Calculated properties

single layer of SnS-type GeSe, at -2% strain along the zigzag axis with the other axis held, uniform polarization reversal at fixed lattice, at the transition state by r2SCAN+rVV10 (remark: not checked against measurements) -> minimum Ge–Se distance for 5-fold coordinated Ge 2.47 Å, longest Ge-Se distance for 5-coordinate Ge 3.35 Å